compound, system, method, remark, result
the gas-phase silylation TaI5 + SiHCl3 → Ta(SiCl3)I4 + HI, -, ωB97M-V//ωB97X-D3(BJ), not checked against measurements, activation enthalpy at 298 K relative to the separated reactants on the singlet surface 113.6 kJ/mol
the gas-phase protolysis Ta(CH3O)2(CH3)Cl2 + CH3OH → Ta(CH3O)3Cl2 + CH4, -, r²SCAN-D4//ωB97X-D3(BJ), the same calculation in ωB97M-V missed its lab check on activation energies, activation enthalpy at 298 K relative to the separated reactants on the singlet surface -9.2 kJ/mol
the gas-phase abstraction Ni(EtCp)2 + F → Ni(cyclo[C(CHCH3)CHCHCHCH])(EtCp) + HF, -, PW6B95-D3(BJ)//ωB97X-D3(BJ), the same calculation in ωB97M-V missed its lab check on activation energies, activation enthalpy at 298 K relative to the separated reactants on the doublet surface -174.7 kJ/mol
the gas-phase reaction HfCp2Cl2 + cyclo[CH2SiH2CH2SiH2] → Hf(CH2SiH2CH2SiH2(cyclo[CHCHCHCHCH]))CpCl2, second reactant: a molecular model of a carbosilane ring of two Si; surface modeled: a low-k organosilicate, ωB97M-V//ωB97X-D3(BJ), "not checked against measurements; another of the model's groups binds in the highest saddle, which may lie too low", activation enthalpy at 298 K relative to the separated reactants on the singlet surface 205.2 kJ/mol
gas-phase abstraction Al(CH3CH(CH3)O)(CH3)2 + F → Al(CH3CH(CH3)O)(CH2)(CH3) + HF, -, ωB97M-V//ωB97X-D3(BJ), this method missed its lab check on activation energies; the saddle lies below the separated products, activation enthalpy at 298 K relative to the separated reactants on the doublet surface -177.8 kJ/mol
gas-phase ligand-exchange reaction SiH2I2 + SnCl4 → SiHClI2 + SnHCl3, -, ωB97M-V//ωB97X-D3(BJ), not checked against measurements, activation enthalpy at 298 K relative to the separated reactants on the singlet surface 125.5 kJ/mol
gas-phase protolysis Hf(N(CH3)2)4 + (CH3)3CNH2 → Hf((CH3)3CNH)(N(CH3)2)3 + HN(CH3)2, -, PBE0-D3(BJ)//ωB97X-D3(BJ), the same calculation in ωB97M-V missed its lab check on activation energies; the saddle lies below the separated products, activation enthalpy at 298 K relative to the separated reactants on the singlet surface -2.6 kJ/mol
the gas-phase protolysis SiCl2I2 + HI → SiClI3 + HCl, -, ωB97M-V//ωB97X-D3(BJ), this method missed its lab check on activation energies, activation enthalpy at 298 K relative to the separated reactants on the singlet surface 176.1 kJ/mol